Computed values

At the Boltzmann equation in r²SCAN+U level, NiMgO2 (R-3m, No. 166) (temperature: 300) (remark: without scattering by spins) shows a r2SCAN+U direction-averaged lattice thermal conductivity κ_L at 300 K of 25.1 W/m·K, a minimum over directions of the lattice thermal conductivity κ_l at 300 K from Boltzmann transport using r2SCAN with a Hubbard U correction of 21.79 W/m·K and a ratio of maximum to minimum directional lattice thermal conductivity at 300 K from the Boltzmann transport equation with r2SCAN+U of 1.23. At the Boltzmann equation in r²SCAN+U level, Zn2Ni11O13 (Immm) (remark: without scattering by spins) shows a r2SCAN+U direction-averaged lattice thermal conductivity κ_L at 300 K of 23.3 W/m·K.